Computed values

| Formula | Space group | Functional | Real part of the relative permittivity at 633 nm | Imaginary part of the dielectric function at 633 nm |
|---|---|---|---|---|
| Al1 Ca1 Cu1 Ni1 | No. 160 | r²SCAN | -4.5 | 9.0 |